Tetrakis(dimethylamido)titanium adsorbed on a full inhibitor layer of bis(dimethylamino)dimethylsilane (bound by SiMe2(NMe2)2 → SiC6H17N2* + ½ H2; 1.9 per nm²), less one molecule per cell, on bare Ru(0001) slab (surface cell area 1.57 nm²) was studied in optB88-vdW//r2SCAN+rVV10 (remark: not checked against measurements; it binds more strongly between the inhibitors), where its adsorption energy for molecular (undissociated) adsorption, negative if favourable equals -1.33 eV.

an extra Ca atom in fluorosilicate glass (SiOF) with 7% F (charge +2, mean over cells) was studied in r2SCAN+rVV10 on r2SCAN geometries (remark: not checked against measurements; the glass is a bond-switching model), where its activation barrier for moving 10 Å from the ground-state site equals 0.97 eV.